First-principles data

We ran MACE-MPA-0 (machine-learned potential) on the neutral bismuth vacancy (VBi) in barium bismuth oxyborate (BaBiBO₄) [C2/m, monoclinic] (42-atom cell, from the pure elements) and found that its formation enthalpy is 3.95 eV.
When a neutral palladium-on-tantalum antisite defect (PdTa) in Ta₂Pd₉Au [P4/mmm, tetragonal] (24-atom cell, from the pure elements) is calculated with OFR2 (remark: doubtful: it includes the strain energy of another functional's geometry), the formation enthalpy is 2.11 eV.
When a neutral Ir vacancy (next to 9 Ir and 3 Pt) in Ir2CoPt [R3m] (36-atom cell, from the pure elements) is calculated with r2SCAN meta-GGA, the formation enthalpy is 1.30 eV.
When the neutral carbon vacancy (VC) (site 3 of 4) in ZrSi₂C₃ [Pmm2, orthorhombic] (48-atom cell, from the pure elements) is calculated with DFT (PBEsol), the formation enthalpy is -0.25 eV.
When a neutral Sn vacancy (site 4 of 5) in Mg3Sn5O8 [Pm] (32-atom cell, from the pure elements) is calculated with rVV10, the formation enthalpy is 2.14 eV.
When the neutral magnesium vacancy (VMg) (6-fold site) in Ca₃Mg₇Zn₂ [C2/m, monoclinic] (36-atom cell, from the pure elements) is calculated with MACE-MPA-0 (machine-learned potential), the formation enthalpy is 0.96 eV.
We ran DFT-LDA on neutral interstitial lithium (Liᵢ) in LiAcSbH [P3m1, trigonal] (32-atom cell, from the pure elements) (remark: doubtful: it includes the strain energy of another functional's geometry) and found that its formation enthalpy is 1.23 eV.
We ran HSE06 hybrid DFT on a neutral Zn vacancy in PbHgZn2Te4 [Pmm2] (32-atom cell, from the pure elements) (remark: doubtful: it includes the strain energy of another functional's geometry) and found that its formation enthalpy is 1.86 eV.
When a neutral selenium-on-tin antisite defect (SeSn) (site 1 of 4) in ZrSn₄S₇Se₃ [P3m1, trigonal] (45-atom cell, from the pure elements) is calculated with rVV10, the formation enthalpy is 2.07 eV.
We ran MACE-MPA-0 (machine-learned potential) on a neutral La-on-Ru antisite in La2RuAgC [P4/mmm] (30-atom cell, from the pure elements) and found that its formation enthalpy is 3.09 eV.
We ran r²SCAN+D3(BJ)-ATM on the neutral tantalum vacancy (VTa) (next to 4 Mo, 4 Ta and 6 W) in ordered TaW₁.₅Mo₁.₅ [Pmm2, orthorhombic] (32-atom cell, from the pure elements) (remark: doubtful: it includes the strain energy of another functional's geometry) and found that its formation enthalpy is 4.66 eV.
We ran MACE-MPA-0 (machine-learned potential) on neutral interstitial oxygen (Oᵢ) in BaSc₂Se₄O₁₂ [P-1, triclinic] (38-atom cell, from the pure elements) and found that its formation enthalpy is -0.13 eV.
When the neutral lanthanum vacancy (VLa) (site 3 of 3) in La₇Bi₃N₂ [I4/mmm, tetragonal] (24-atom cell, from the pure elements) is calculated with DFT (PBEsol), the formation enthalpy is 1.63 eV.
When the neutral lanthanum vacancy (VLa) in LaGaSe₂ [Pmc2₁, orthorhombic] (32-atom cell, from the pure elements) is calculated with DFT (PBEsol), the formation enthalpy is 5.63 eV.
We ran SCAN+rVV10 on a neutral H interstitial in CsSnGaF6 [P1] (27-atom cell, from the pure elements) (remark: doubtful: it includes the strain energy of another functional's geometry) and found that its formation enthalpy is 1.64 eV.
When the neutral tellurium vacancy (VTe) (site 1 of 3) in ZrTaSeTe₃ [P3m1, trigonal] (24-atom cell, from the pure elements) is calculated with TM (remark: doubtful: it includes the strain energy of another functional's geometry), the formation enthalpy is 2.00 eV.